Computed values

DFT-r2SCAN predicts that an O atom (bonded to 3 In and 1 Zn; 3.40 Å from the defect) at interstitial H (charge -1; as a hydroxyl; nearest metals In at 2.5 Å, In at 2.5 Å, In at 2.7 Å, Zn at 2.8 Å and Zn at 2.8 Å) in non-crystalline InGaZnO$_{4}$ formed by cooling at 3 kelvin per picosecond (remark: not checked against measurements; a learned potential made the glass; it may ionize in a larger cell; metals trap two of the electrons, and in HSE06 such forms are almost never as stable as charge +1; includes a lasting rearrangement of the glass; without the cell's charged background, about 0.2 eV higher per unit of positive charge; with the core hole its sign may differ) has an O 1s XPS binding energy shift (initial-state approximation) referenced to the mean of all O sites in the defect-free film of 0.15 eV and an initial-state O 1s core-level shift (CLS) from the same atom's binding energy in the pristine structure of 0.30 eV.